{"compound": "ullmannite-type PdSbS", "method": "DFT-r2SCAN", "mean Pd on-site force constant [N/m]": 127, "mean Sb on-site force constant [N/m]": 152, "mean S on-site force constant [N/m]": 104}
{"compound": "Bi2CuO4", "space_group": "P4/ncc", "method": "DFT-r2SCAN", "mean Bi on-site force constant [N/m]": 213, "mean Cu on-site force constant [N/m]": 241, "mean O on-site force constant [N/m]": 158}
{"compound": "SrLaAgS3", "space_group": "No. 62", "method": "r2SCAN+rVV10", "mean Ag on-site force constant [N/m]": 75, "mean Sr on-site force constant [N/m]": 59, "mean La on-site force constant [N/m]": 124, "mean S on-site force constant [N/m]": 94}
{"compound": "BaZnCl4", "space_group": "No. 52", "method": "r2SCAN+rVV10", "mean Ba on-site force constant [N/m]": 73, "mean Zn on-site force constant [N/m]": 129, "mean Cl on-site force constant [N/m]": 68}